Al3AsSeS2 (space group Cm)
functional: PET-OMat-S (machine-learned potential)
remark: doubtful: it includes the strain energy of another functional's geometry
ΔHf: -0.31 eV per atom

Ba5SSe4 (space group Immm)
functional: DFT (PBEsol)
ΔHf: -2.07 eV per atom